| Formula | Symmetry | System | Theory | Remark | Energy of substitution [eV] |
|---|---|---|---|---|---|
| ZrTe₃ (zirconium tritelluride) | P2₁/m | S incorporated on the Te sublattice (site 1 of 3), 1/24 substitution | vdW-DF3-opt1 | - | -0.76 |
| Zr2PdNi3Al2 | P3m1 | Ge substituting for Al (next to 3 Ni and 3 Pd), 1 in 8 | r2SCAN+SOC | doubtful: it includes the strain energy of another functional's geometry | 0.07 |
| Ba₂ScBiO₆ | R3̄ | N incorporated on the O sublattice, 1/18 substitution | WC | doubtful: it includes the strain energy of another functional's geometry | 4.64 |
| InGaAl2P4 | P-4m2 | Pb substituting for Al (site 3 of 3), 1 in 8 | PET-OMAD-S+D3(BJ) (machine-learned potential) | - | 2.27 |
| Cd2Zn2SeTe3 | P-4m2 | Cl substituting for Te (next to 2 Cd and 2 Zn), 1 in 12 | PBEsol | - | 0.37 |
| Cd2AlBiO6 | R3 | Ag substituting for Cd (site 2 of 2), 1 in 8 | PET-OMat-S (machine-learned potential) | - | 2.73 |
| AgCd₂InSe₄ | I4̄2m | Au incorporated on the Ag sublattice, 1/4 substitution | r2SCAN | - | 0.67 |
| BaIr₂RhGa₄ | R3̄m | Co incorporated on the Ir sublattice, 1/8 substitution | PBEsol | - | 0.69 |
| In3PAsSb | Pm | S substituting for As (site 1 of 2), 1 in 4 | r2SCAN | doubtful | 0.02 |
| CaScNi₂Al₄ | Amm2 | Y incorporated on the Ca sublattice, 1/4 substitution | HSE06 | - | -1.06 |
| Hg₅SeTe₄ | I4̄ | Ga incorporated on the Hg sublattice (next to 4 Te), 1/15 substitution | N12 | - | -0.02 |
| La2Au4GaSi3 | P-4m2 | Pb substituting for Si (4-fold site), 1 in 12 | MS-PBEl | doubtful: it includes the strain energy of another functional's geometry | 0.57 |
| Ag₂BiSbSe₄ | Imma | Te incorporated on the Se sublattice (next to 3 Ag, 1 Bi and 2 Sb), 1/16 substitution | rev-vdW-DF2 | doubtful: it includes the strain energy of another functional's geometry | 0.32 |
| ScIr₂In | Fm3̄m | Sn incorporated on the In sublattice, 1/8 substitution | r2SCAN+SOC | doubtful: it includes the strain energy of another functional's geometry | 0.25 |
| CrIr₃ | Pm3̄m | vanadium incorporated on the Cr sublattice, 1/8 substitution | PBEsol | - | -0.97 |
| SrPtGa | P63/mmc | Hg substituting for Ga, 1 in 8 | PBEsol | - | 0.55 |
| SiO₂ (silica) | Cc | Br incorporated on the O sublattice (site 2 of 4), 1/24 substitution | PBEsol | - | 5.89 |
| PbSe₂ (lead diselenide) | I4/mcm | N incorporated on the Se sublattice, 1/16 substitution | HSE06 | doubtful: it includes the strain energy of another functional's geometry | 3.65 |
| LaNiGa₃ | I4mm | Ba incorporated on the La sublattice, 1/5 substitution | HSE06 | - | 1.73 |
| Cs₂PoAt₆ | Fm3̄m | Te incorporated on the Po sublattice, 1/4 substitution | PET-MAD-S 1.6 (machine-learned potential) | - | 0.58 |
| KCu₂NbSe₄ | Pm | Te incorporated on the Se sublattice (next to 1 Cu and 1 Nb), 1/16 substitution | PBEsol | - | 0.65 |
| HfSe₃ (hafnium triselenide) | P2₁/m | Ge incorporated on the Se sublattice (site 1 of 3), 1/24 substitution | rVV10 | - | 1.25 |
| HfPt₄In | P2₁/m | Fe incorporated on the Pt sublattice (next to 3 Hf, 1 In and 8 Pt), 1/16 substitution | PBEsol | - | 1.17 |
| In3Al3P5Sb | Pm | Pb substituting for In (next to 4 P), 1 in 6 | PET-OMat-S (machine-learned potential) | - | 1.27 |